Simulation summary

We ran rev-vdW-DF2 on AlH3F* on Al-terminated Al3Ti(110) (remark: some starts fell apart, so it may be short-lived) and found that its maximum Al-H bond length within the adsorbate is 1.89 Å.
We ran rev-vdW-DF2 on AlH3(N(CH3)3) adsorbed on Al/Sc-terminated Al3Sc(111) (remark: some starts fell apart, so it may be short-lived) and found that its maximum Al-H bond length within the adsorbate is 1.76 Å.